BaAuGe2 [Cmcm] by DFT (r2SCAN) → mean interband ε2 from 800 to 2500 nm 13